Simulation summary

Co<sub>2</sub>FeNi<sub>3</sub> (P4/mmm, No. 123)
functional: LDA
formation enthalpy: 0.00 eV per atom

TiAu4 (I4/m), +1.5% uniaxial strain along [100], other dimensions held
functional: HSE06
N(E) within ~0.2 eV of E<sub>F</sub>: 0.330 states/eV per atom
energy relative to the unstrained structure: 2.194 meV/atom
uniaxial stress σ (positive in tension): 2.817 GPa

C<sub>6</sub>H<sub>14</sub>N<sub>2</sub>Te<sub>10</sub> (P-1, No. 2), under uniaxial strain of -0.8% in the [100] direction
functional: HSE06+D3(BJ)
calculated lowest direct bandgap: 1.532 eV

Fe<sub>2</sub>Se<sub>3</sub> (R-3, No. 148), alternating spin-up and spin-down (10-10) planes
functional: PBEsol
calculated electronic band gap: 0.00 eV

Cs<sub>2</sub>CrClBr<sub>5</sub> (I4mm, No. 107), biaxially strained by -1.2% in the (001) plane
functional: r2SCAN
strain perpendicular to the (001) plane: 1.211 %

La<sub>2</sub>SbSe (Imma, No. 74)
functional: MACE-MPA-0 (machine-learned potential)
volume: 31.7 Å3/atom

PtPdGe<sub>2</sub> (Pmn2<sub>1</sub>, No. 31), biaxially strained by -0.75% in the (001) plane
functional: PET-OMat-S (machine-learned potential)
energy relative to the unstrained structure: 1.136 meV/atom
average of the two in-plane principal stresses (tension taken as positive): -1.475 GPa

FeCdIn5 (Ama2)
functional: optPBE-vdW
magnetic moment per atom: 0.33 Bohr magnetons per atom